Q: What does DFT (r2SCAN) give for a neutral Ge interstitial in Sn2Ge3 in I41 (30-atom cell)?
A: The density of states N(E) averaged over approximately EF ± 0.4 eV is 0.156 states/eV per atom.

Task: estimate the DFT (PBEsol) result for a (110) film of TaNi2Al (about 13 Å thick, with Pt for the outermost Ni).
Answer: calculated E_gap 0.00 eV

Q: What does DFT (r2SCAN) give for a (100)-oriented surface of zirconium cobalt germanide (ZrCoGe) in P4/nmm, No. 129 (7.6 Å film)?
A: The density of states N(E) averaged over approximately EF ± 0.2 eV is 0.671 states/eV per atom.

Task: estimate the DFT (r2SCAN) result for a Ba-for-La substitution in F4La2S2Sr in I4/mmm, No. 139 (1 in 10).
Answer: substitution energy 2.78 eV

Task: estimate the DFT (r2SCAN) result for a Sn-for-Si substitution (next to 6 Cu and 3 Mg) in magnesium copper silicide (MgCuSi) in P31m, No. 157 (1 in 9).
Answer: lattice parameter a 6.296 angstrom, lattice constant c 4.066 angstrom, mean dopant–neighbour distance over the 9 closest atoms 2.757 angstrom and change in average atomic volume 2.793 %

Task: estimate the r2SCAN+rVV10 result for a (110)-oriented surface of strontium silver oxide (SrAgO2) in C2/m, No. 12 (20.0 Å film).
Answer: WF 5.41 eV

Task: estimate the DFT (r2SCAN) result for CoMg2In2 in P4/mmm.
Answer: heat of formation 0.18 eV atom⁻¹

Q: What does PET-OMat-S (machine-learned potential) give for Ta4WMn5 intermetallic in P4/mmm, No. 123?
A: The volume is 14.2 Å³/atom.